Calculated properties

Crystal	System	Functional	Remark	Distance from central Fe to ligand C [Å]	r(Fe-P) [Å]	Smallest C–Fe–C valence angle [deg]	Maximum C-Fe-C angle [deg]	Smallest C–Fe–P bond angle [deg]	max. bond angle C-Fe-P [deg]
gaseous Fe(CO)3(PF3)⁺	doublet, cation of: tricarbonyl(trifluorophosphine)iron	ωB97X-D3(BJ)	a ground state's spin is unsure	1.887	2.219	90	179	90	179